Calculations on Sn3Si2Ge (Imm2) with HSE (remark: without LO-TO splitting) yield a highest-frequency Γ mode without LO–TO splitting of 391 cm⁻¹.
With N12, we obtain for Hg4MgSTe4 (I-4m2) (under biaxial strain of +0.75% in the (001) plane) (remark: without LO-TO splitting) a highest-frequency Γ mode without LO–TO splitting of 262 cm⁻¹.
With HSE06+D3(BJ), we obtain for SnHfSe2Te2 (P-3m1) (remark: without LO-TO splitting) a highest-frequency Γ mode without LO–TO splitting of 256 cm⁻¹.
Calculations on AlSc2N3 (I4/mmm) (uniaxial ε_[001] = +2.25%, ε_⊥ = 0) with r²SCAN (remark: without LO-TO splitting) yield a highest-frequency Γ mode without LO–TO splitting of 704 cm⁻¹.